Q: What does transition-state theory on rev-vdW-DF2//r²SCAN+rVV10 give for tetraisopropoxohafnium adsorbed on amorphous Ta2O5 with 4.7 OH/nm² (lateral cell area 1.27 nm², under 10 Pa of gas) (remark: not checked against measurements; one patch of a glass that a learned potential made; the adsorbed molecule has a nearly broken bond; the slab has a lower form)?
A: The log10 of the fractional coverage of physisorbed or chemisorbed intact molecules in equilibrium with the gas at 250 °C, not counting reactions is -0.1.

Q: What does r2SCAN meta-GGA give for As on Dy's site in Dy2O3 (Ia-3) (on the 8a site with 6 O neighbours at a mean 2.28 Å)?
A: The nearest-neighbour As–O distance, charge state +2 is 1.91 angstrom, the off-centre displacement of the As atom at charge +2 is 0.00 angstrom, the nearest-neighbour As–O distance, charge state 0 is 1.86 angstrom and the off-centre displacement of the As atom at charge 0 is 0.37 angstrom.

Q: What does rev-vdW-DF2 give for Au atom adsorbed on the surface of a freestanding 1T-SnSe2 monolayer (remark: not checked against measurements)?
A: The binding energy of the free neutral atom to the sheet (positive if bound) is 2.57 eV.

Task: estimate the r²SCAN+rVV10 result for a Si atom (bonded to N and 3 C) of intact adsorbed SiMe3(NMe2) on amorphous Al2O3 with 7.2 OH groups/nm² (adsorbed at a surface density of 0.90 × 10¹⁴ per cm²) (remark: one small patch, and a learned potential made the glass; the surface is metastable, as it has a lower form).
Answer: silicon–nitrogen bond length 1.84 angstrom, minimum bond distance r_min(Si–C) 1.85 angstrom, longest Si-C bond distance 1.87 angstrom and vertical offset Δz from the highest non-H atom of the pre-adsorption surface 1.6 angstrom